With rev-vdW-DF2, we obtain for RbCu3TeSe (space group P3m1, trigonal) a volume per atom of 28.9 A^3/atom.
With Stillinger-Weber (force field), we obtain for CdHg2ZnS4 (space group Cm, monoclinic) (-1.5% uniaxial strain along [100]) a volume per atom of 23.5 A^3/atom.
Calculations on MgZrPtAg (space group F-43m) with r2SCAN meta-GGA yield a volume per atom of 18.0 A^3/atom.
With r2SCAN meta-GGA, we obtain for ScHfSnN (space group P63mc, hexagonal) a volume per atom of 16.7 A^3/atom.
Calculations on Cs2Rb6Te3Se (space group Fmm2, orthorhombic) with N12 yield a volume per atom of 51.6 A^3/atom.
Calculations on Ge3S2Se (space group P4/mmm) with DFT (PBEsol) yield a volume per atom of 19.9 A^3/atom.
With HSE06 hybrid DFT, we obtain for ZnPb2HgS4 (space group P-42m, tetragonal) a volume per atom of 28.7 A^3/atom.
With r2SCAN+rVV10, we obtain for Ti3Fe2Ga3 (space group P-62m) a volume per atom of 14.1 A^3/atom.